DFT results

Crystal, Space group, Theory, Enthalpy of mixing ΔH_mix from the Cc end members Cu2GeSe3 and Cu2GeS3 [meV/atom]
Cu2GeSeS2, Cc, DFT-r2SCAN, 11.47
Cu4Ge2SeS5, P1, DFT-PBEsol, 7.350